Within vdW-DF3-opt1, CdNa2GeSe4 (I-4) is found to have a formation energy from the elements of -0.70 eV/atom.
SrPbNb2O8 (C2/m) was studied in HSE06, where its formation energy from the elements equals -2.30 eV/atom.
Within r²SCAN, LaRh2Si2N (I4/mmm) is found to have a formation energy from the elements of -1.27 eV/atom.
Zn2N (Pnnm) was studied in LDA, where its formation energy from the elements equals -0.01 eV/atom.
Within r2SCAN+SOC, Al3Au5 (Cmmm) (remark: doubtful: it includes the strain energy of another functional's geometry) is found to have a formation energy from the elements of -0.26 eV/atom.
Within PBEsol, Pt2RhSi (C2/m) is found to have a formation energy from the elements of -0.58 eV/atom.
Within BEEF-vdW, Cu2TaMg (Fm-3m) is found to have a formation energy from the elements of 0.14 eV/atom.
Within PBEsol, Al4PAs2Sb (I-4) is found to have a formation energy from the elements of -0.36 eV/atom.
TlK3F4 (Pm-3m) was studied in r2SCAN-L, where its formation energy from the elements equals -2.56 eV/atom.
CaSr2BaS4 (Cmmm) was studied in PBEsol, where its formation energy from the elements equals -2.18 eV/atom.
Within HSE06, NiTiCaAs2 (I-4m2) (remark: doubtful: it includes the strain energy of another functional's geometry) is found to have a formation energy from the elements of -0.95 eV/atom.
Within PBEsol, AlLu3C2F4 (Cm) is found to have a formation energy from the elements of -2.21 eV/atom.
Within r2SCAN-L, SnHf2 (Cmmm) (remark: doubtful: it includes the strain energy of another functional's geometry) is found to have a formation energy from the elements of -0.26 eV/atom.
Within SCAN, InAuBa2O4 (P4/mmm) (remark: doubtful: it includes the strain energy of another functional's geometry) is found to have a formation energy from the elements of -2.17 eV/atom.
NaRbBi2S4 (C2) was studied in AM05, where its formation energy from the elements equals -0.76 eV/atom.
ZnZrSc2 (P4mm) was studied in r²SCAN, where its formation energy from the elements equals -0.16 eV/atom.
B5P3AsSb (R3m) was studied in r²SCAN, where its formation energy from the elements equals -0.14 eV/atom.
In2BP2Sb (P3m1) was studied in PBEsol, where its formation energy from the elements equals 0.35 eV/atom.
Within HSE06, BiCu2LaO2S2 (P4mm) is found to have a formation energy from the elements of -1.47 eV/atom.
MgNiAgIn (F-43m) was studied in HSE06, where its formation energy from the elements equals -0.17 eV/atom.
Y3Sb2S (P-3m1) was studied in HSE06, where its formation energy from the elements equals -1.64 eV/atom.
Within HSE06, Hf4AlSnC2 (P-6m2) (remark: doubtful: it includes the strain energy of another functional's geometry) is found to have a formation energy from the elements of -0.82 eV/atom.
Within HSE06, VTa5 (P-3m1) is found to have a formation energy from the elements of 0.04 eV/atom.
Within HSE06, Ta2RbNaS4 (P-3m1) (remark: doubtful: it includes the strain energy of another functional's geometry) is found to have a formation energy from the elements of -1.25 eV/atom.